Within BEEF-vdW, Ti4NiGaN2 (P-6m2) is found to have a N(E) within ~0.2 eV of EF of 0.738 states/eV per atom.

Within GGA-PBEsol, a (101)-oriented slab of CaY4Pt5 (t_film ≈ 10 Å, surface ∥ parent {510}_cubic) is found to have a N(E) within ~0.2 eV of EF of 0.559 states/eV per atom.

Within GGA-PBEsol, a (100) slab of HfPtPd2 (I4/mmm) (4.0 Å thick film) is found to have a N(E) within ~0.2 eV of EF of 0.459 states/eV per atom.

Within r2SCAN+SOC, the (110) surface of HfZrMoIr (F-43m) (4.6 Å film) is found to have a N(E) within ~0.2 eV of EF of 0.958 states/eV per atom.

A (100)-oriented slab of GaSb (gallium antimonide) (with a thickness of about 14 Å) was studied in LDA, where its N(E) within ~0.2 eV of EF equals 0.442 states/eV per atom.

The (110) surface of TaNb9 (P4/mmm) (4.6 Å film) was studied in HSE12s, where its N(E) within ~0.2 eV of EF equals 0.921 states/eV per atom.

Within r²SCAN, YCo2BGe (I4mm) is found to have a N(E) within ~0.2 eV of EF of 0.452 states/eV per atom.

Within GGA-PBEsol, a (11-20) slab of 3R-calcium digermanide (7.9 Å thick film) is found to have a N(E) within ~0.2 eV of EF of 0.529 states/eV per atom.